We ran DFT (PBEsol) on the (110) surface of RuNi in P4/mmm (10.9 Å film) and found that its electronic DOS in a window of about ±0.2 eV centered on the Fermi energy is 1.502 states/eV per atom. We ran DFT (PBE) on BaNiS2 in P4/nmm (remark: doubtful) and found that its electronic DOS in a window of about ±0.2 eV centered on the Fermi energy is 0.556 states/eV per atom. When Fe2P-type Pd2Ge is calculated with DFT (PBEsol), the electronic DOS in a window of about ±0.2 eV centered on the Fermi energy is 0.219 states/eV per atom. We ran DFT (PBE) on a (110) film of PdAl (about 9 Å thick, with Ti for the outermost Al) and found that its electronic DOS in a window of about ±0.2 eV centered on the Fermi energy is 0.740 states/eV per atom. When a 2D sheet of HfZr2VSe8 in No. 12 (2 layers) is calculated with DFT-LDA, the electronic DOS in a window of about ±0.2 eV centered on the Fermi energy is 0.429 states/eV per atom, the spin polarisation near the Fermi level is 80.80 % and the maximum local spin moment is 1.193 μ_B. When the (100) surface of NiPdSi2 in Pmn21 (6.8 Å film) is calculated with DFT (PBEsol), the electronic DOS in a window of about ±0.2 eV centered on the Fermi energy is 0.394 states/eV per atom. We ran rSCAN on the (110) surface of TaVRu2 in P4/mmm (6.2 Å film) and found that its electronic DOS in a window of about ±0.2 eV centered on the Fermi energy is 0.953 states/eV per atom. When InBP2 in No. 156 is calculated with PBE+D3(BJ), the electronic DOS in a window of about ±0.2 eV centered on the Fermi energy is 0.107 states/eV per atom. We ran DFT (PBE) on the (100) Co2NiSi6 surface in No. 71 (5.7 Å film) and found that its electronic DOS in a window of about ±0.2 eV centered on the Fermi energy is 0.503 states/eV per atom. We ran DFT (PBE) on a film, in (001) orientation, of In (about 13 Å thick, with Sb for the outermost In) (remark: doubtful) and found that its electronic DOS in a window of about ±0.2 eV centered on the Fermi energy is 0.498 states/eV per atom. We ran BLYP on the (001) C49-TiSi2 surface (5.4 Å film) and found that its electronic DOS in a window of about ±0.2 eV centered on the Fermi energy is 0.517 states/eV per atom. When the (001) RhGe surface in No. 62 (12.9 Å film) is calculated with DFT (PBEsol), the electronic DOS in a window of about ±0.2 eV centered on the Fermi energy is 0.458 states/eV per atom.